First-principles data

When NiZn3 (space group I4/mmm, No. 139) is calculated with r2SCAN meta-GGA, the interband ε2 (3 eV) is 21 and the interband ε2 (5 eV) is 8.3.
We ran r2SCAN meta-GGA on BaPb (space group Cmcm, No. 63) and found that its interband ε2 (3 eV) is 12 and its interband ε2 (5 eV) is 4.4.